DFT results

- Nb<sub>5</sub>V (C2/m): PET-MAD-S 1.6 (machine-learned potential) heat of formation 0.0 eV per atom